According to r2SCAN, a neutral strontium interstitial (Sr_i) in Pd4 Sb4 Sr3 (Immm) (calculated in a cell of 33 atoms) has a largest shift of a host atom of 0.678 Å.